DFT results

compound & space group & method & volume [Å^3/atom] \\
\hline
Cu2 Ge1 La2 Sn1 & P-6m2, No. 187 & PBEsol & 23 \\